Simulation summary

orthorhombic GeSi11 (#25) was studied in PBEsol (remark: doubtful), where its me* equals 0.26 m_0.

Rb2PdF6 (P-3m1) was studied in HLE16 (remark: doubtful), where its me* equals 7.67 m_0.